Computed values

LuOCl in P213
functional: r2SCAN+rVV10
density: 7.43 g/cm³
energy above competing phases: 120 meV/atom
cohesive energy: 6.25 eV/atom

Mg4CdZnN4 in P4/mmm, #123
functional: hybrid DFT (HSE06)
calculated least direct gap: 2.37 eV

HSiBO3 in R3
functional: hybrid DFT (HSE06)
calculated band gap: 7.89 eV

Mg2WN3 in C2/c
functional: DFT (r2SCAN)
net moment: 0.00 μB per atom

KZnAs in P-6m2, #187
functional: r2SCAN+rVV10
calculated least direct gap: 0.86 eV

IrZn2In in Cmcm, #63
functional: DFT (r2SCAN)
volume: 17.6 Å³ per atom

Lu2NiOs3 in P6_3/mmc, #194
functional: DFT (PBE)
energy of formation: -0.36 eV per atom

KNi2AlO6 in P1
functional: r2SCAN+rVV10
bulk modulus: 79 GPa

Hf3WN in Cmcm, #63
functional: r2SCAN+rVV10
density: 14.65 g/cm³
energy above competing phases: 213 meV/atom
cohesive energy: 7.35 eV/atom
states at Fermi level: 0.75 per eV per atom

PdPtAg2 in R-3m, #166
functional: DFT (r2SCAN)
density: 13.45 g/cm³
energy above competing phases: 1 meV/atom
cohesive energy: 3.96 eV/atom
states at Fermi level: 0.41 per eV per atom

Mn4Pt5 in I4/mmm, #139
functional: DFT (PBE)
net moment: 0.00 μB per atom

RbLi2TaO4 in Ama2, #40
functional: the learned potential PET-MAD, at its own relaxed structure and not DFT's
volume, as a learned potential alone relaxes it: 14.79 Å³ per atom
formation energy, as a learned potential alone relaxes it: -2.606 eV per atom
energy above rivals, as a learned potential alone relaxes it: 20 meV per atom

SrBeSiO4 in P6_3, #173
functional: DFT (r2SCAN)
volume: 12.0 Å³ per atom

CuHgPS4 in I-4, #82
functional: DD-RSH-CAM with spin-orbit coupling
calculated band gap: 2.90 eV

CsAgCl2 in P4/mbm, #127
functional: hybrid DFT (HSE06)
calculated least direct gap: 3.75 eV

L12 ScIr3 in Pm-3m, #221
functional: DFT (PBE)
shear modulus: 116.2 GPa
Young's modulus: 301 GPa

HgSiO2 in Fd-3m, #227
functional: DFT (r2SCAN)
energy of formation: -2.03 eV per atom

ordered Sr0.75Ca0.25S in R-3m, #166
functional: DD-r2SCANH with spin-orbit coupling
calculated band gap: 4.18 eV

NiZr2N2 in I4/mmm, #139
functional: DFT (r2SCAN)
remark: the magnetic order is undecided
largest atomic moment: 1.06 μB
magnetisation: 0.05 T
size of the spin polarisation at Fermi level: 19 %
lead of parallel spins over the best other order: -1 meV per magnetic atom

Cs2InCrCl6 in Fm-3m, #225, element: Cr
functional: r2SCAN+U+V (U and V by linear response)
largest moment of an atom by r2SCAN+U+V: 3.00 μB

CoVCl6 in R3, #146
functional: r2SCAN+U
energy of formation: -1.15 eV per atom

Li4ZrTiN4 in P2, #3
functional: hybrid DFT (HSE06)
net moment: 0.00 μB per atom

Y2OCl4 in P2_1/m, #11
functional: r2SCAN+rVV10
density: 3.77 g/cm³
energy above competing phases: 44 meV/atom
cohesive energy: 5.40 eV/atom

TlBCl4 in I4_1/amd, #141
functional: DFT (r2SCAN)
energy of formation: -1.13 eV per atom